First-principles data

Ca<sub>6</sub>HfS<sub>8</sub> (calcium hafnium sulfide) (Fm-3m, #225), electrons as charge carriers; HSE06+SOC; Seebeck coefficient at 300 K (doping 1e+18 per cm³): -514 μV/K; Seebeck coefficient at 300 K (doping 1e+19 per cm³): -319 μV/K; Seebeck coefficient at 300 K (doping 1e+20 per cm³): -148 μV/K; Seebeck coefficient at 300 K (doping 1e+21 per cm³): -45 μV/K
Tb2PtAl6Si4 (R-3m); r2SCAN meta-GGA; resistivity rise at 300 K: 0.39 % per K; resistivity at 77 K: 1.9 μΩ cm; resistivity of 8nm wire along best of three axes at 300 K: 26 μΩ cm; current weighted mean free path at 300 K: 16 nm; Drude lifetime at 300 K: 19 fs; electronic thermal conductivity by Wiedemann Franz at 300 K: 46 W/(m K)
CuAu-ordered GaAlN2 (P-4m2), electrons; r2SCAN+SOC; highest power factor over relaxation time (300 K): 2.2 ×10¹⁰ W/(m K² s); highest power factor over relaxation time (600 K): 9.2 ×10¹⁰ W/(m K² s); highest power factor over relaxation time (900 K): 21 ×10¹⁰ W/(m K² s)
YWN3 (Cmcm); r2SCAN meta-GGA; rms displacement along one axis at 298 K (Y): 0.068 Å; rms displacement along one axis at 298 K (W): 0.058 Å; rms displacement along one axis at 298 K (N): 0.077 Å